Computed values

crystal & case & method & remark & initial-state ΔBE(In 1s) vs. the In mean in the defect-free film [eV] & initial-state In 1s core-level shift (CLS) from the same atom's binding energy in the pristine structure [eV] \\
\hline
amorphous InGaZnO4 & In atom (bonded to 7 O; to 6 O without the defect; 2.65 Å from the defect) at interstitial H (charge -1; as a hydroxyl; nearest metals Zn at 2.5 Å, Zn at 2.6 Å, In at 2.6 Å, In at 2.8 Å and Ga at 2.9 Å) & r2SCAN & not checked against measurements; a learned potential made the glass; metals trap two of the electrons, and in HSE06 such forms are almost never as stable as charge +1; includes a lasting rearrangement of the glass; without the cell's charged background, about 0.2 eV higher per unit of positive charge; with the core hole its sign may differ & -0.18 & -0.21 \\